First-principles data

TiMoSe4 (space group Cm), sheet, 1 layer | LDA | density of states within about 0.2 eV of the Fermi level 0.568 states/eV per atom
CaPt3Si (space group I4mm) | HSE03 | density of states within about 0.2 eV of the Fermi level 0.207 states/eV per atom
Nb2Se3 (space group P3m1) | HISS | density of states within about 0.2 eV of the Fermi level 0.345 states/eV per atom
Pt4S5Te3 (space group Pm), sheet, 2 layers | TASK | density of states within about 0.2 eV of the Fermi level 0.107 states/eV per atom
VPt3Zn2 (space group P4/mmm), (110) surface, 7.8 Å film | HSE06 | density of states within about 0.2 eV of the Fermi level 0.439 states/eV per atom
Au2AgCuIn (11-20) surface (space group R3m), 7.4 Å film | PBEsol (remark: doubtful) | density of states within about 0.2 eV of the Fermi level 0.343 states/eV per atom
Ca4Sb2N (100) surface (space group I4/mmm), 4.7 Å film | r²SCAN+SOC (remark: doubtful) | density of states within about 0.2 eV of the Fermi level 0.921 states/eV per atom
AuCuSn3 (010) surface (space group P-1), 13.8 Å film | r2SCAN | density of states within about 0.2 eV of the Fermi level 0.427 states/eV per atom
BaAl2Si2 (101) surface (space group I4/mmm), 4.0 Å film | SOGGA | density of states within about 0.2 eV of the Fermi level 0.542 states/eV per atom
MgIrRhAl (110) surface (space group F-43m), 10.7 Å film | optB88-vdW (remark: doubtful) | density of states within about 0.2 eV of the Fermi level 0.448 states/eV per atom
Hf4CuZn (110) surface (space group P4/mmm), 8.9 Å film | vdW-DF | density of states within about 0.2 eV of the Fermi level 1.116 states/eV per atom
TiNi4 (space group I4/m) | MS1 | density of states within about 0.2 eV of the Fermi level 1.275 states/eV per atom